Calculated properties

## ordered Hf0.5Zr0.5N [#59]
GGA-PBEsol results
average DOS within approximately ±0.2 eV of the Fermi level: 0.304 states/eV per atom
Hill-averaged shear modulus G_H: 170.1 GPa
isotropic Young's modulus in the Voigt–Reuss–Hill (VRH) scheme: 424.2 GPa
isotropic Poisson ratio (VRH): 0.247
polycrystalline longitudinal sound velocity: 6.883 km/s
transverse elastic wave velocity in the polycrystal: 3.990 km/s

## Hf5RhSb2 [#140], (101) surface, 9.8 Å thick film
r²SCAN results
average DOS within approximately ±0.2 eV of the Fermi level: 0.856 states/eV per atom

## RhPd3 [#139], (100) surface, 5.8 Å thick film
GGA-PBEsol results
remark: doubtful: the average over energy may be far from the value at the Fermi level itself, and can even change the other way
average DOS within approximately ±0.2 eV of the Fermi level: 1.996 states/eV per atom

## PdNiAuIn2 [#156]
HSE results
average DOS within approximately ±0.2 eV of the Fermi level: 0.360 states/eV per atom

## PtSbSe [#156], (11-20) surface, 7.8 Å thick film
HSE results
average DOS within approximately ±0.2 eV of the Fermi level: 0.187 states/eV per atom

## ZrTiSi [#139], (001) surface, 7.3 Å thick film
r2SCAN+SOC results
average DOS within approximately ±0.2 eV of the Fermi level: 1.113 states/eV per atom

## Co8Ga [#139]
SOGGA results
average DOS within approximately ±0.2 eV of the Fermi level: 1.017 states/eV per atom
spin polarization P close to the Fermi level: -59.79 %
largest atomic spin magnetic moment: 1.481 Bohr magnetons

## MnCoPt2Ni2 [#10], (001) surface, 12.7 Å thick film
HISS results
average DOS within approximately ±0.2 eV of the Fermi level: 0.176 states/eV per atom
spin polarization P close to the Fermi level: 3.78 %
largest atomic spin magnetic moment: 4.109 Bohr magnetons

## Zr2Ti3RuN6 [#12], (010) surface, 9.2 Å thick film
vdW-DF-C09 results
average DOS within approximately ±0.2 eV of the Fermi level: 0.702 states/eV per atom

## Zn2InAl2 [#139], (100) surface, 5.9 Å thick film
HSE results
average DOS within approximately ±0.2 eV of the Fermi level: 0.390 states/eV per atom

## MoPt4 [#87]
r²SCAN results
average DOS within approximately ±0.2 eV of the Fermi level: 0.874 states/eV per atom

## MgY2S3 [I4/mmm], (100) surface, 7.6 Å film
r2SCAN+SOC results
remark: doubtful
average DOS within approximately ±0.2 eV of the Fermi level: 0.358 states/eV per atom